Within LAK on r2SCAN geometries, a Zn atom (bonded to 4 O at 1.97 to 2.02 Å) in amorphous InGaZnO₄ cooled from the melt at 3 K/ps (undefected host, quenched structure no. 4) (remark: such values missed their lab check; a learned potential made the glass) is found to have a ⁶⁷Zn quadrupole coupling constant (C_Q) of 25.2 MHz.
Within r²SCAN, a Zn atom (bonded to 4 O; 3.95 Å from the defect) at interstitial H (charge -1; as H on metal; nearest metals In at 1.8 Å, In at 2.0 Å, In at 2.9 Å, Zn at 3.0 Å and Zn at 3.0 Å) in amorphous oxide with a metal composition of In:Ga:Zn = 1:1:2 (remark: such values missed their lab check; a learned potential made the glass; usually not the lowest form at this charge; includes a lasting rearrangement of the glass) is found to have a ⁶⁷Zn quadrupole coupling constant (C_Q) of -22.5 MHz and a quadrupolar asymmetry of 0.87.
Within HSE06 on r2SCAN geometries, a Zn atom (bonded to 4 O; 3.14 Å from the defect) at an O vacancy (charge +2; the missing O was bonded to 1 Ga and 3 Zn; nearest metals Zn at 2.1 Å, Ga at 2.3 Å, Zn at 2.5 Å, Zn at 2.6 Å and Zn at 3.1 Å) in amorphous In-Ga-Zn oxide (In:Ga:Zn = 1:3:6) (remark: such values missed their lab check; a learned potential made the glass; includes a lasting rearrangement of the glass; the sign means little, as η is near 1) is found to have a ⁶⁷Zn quadrupole coupling constant (C_Q) of 16.9 MHz.
Within LAK on r2SCAN geometries, a Zn atom (bonded to 4 O; 2.43 Å from the defect) at an O vacancy holding two H (charge +2; as one H on metal and a hydroxyl; the missing O was bonded to 3 In and 1 Zn; nearest metals Zn at 2.1 Å, In at 2.1 Å, In at 2.2 Å, In at 2.7 Å and Zn at 2.8 Å) in amorphous InZnO_x (In/Zn = 1/3) (remark: such values missed their lab check; a learned potential made the glass) is found to have a ⁶⁷Zn quadrupole coupling constant (C_Q) of 31.9 MHz.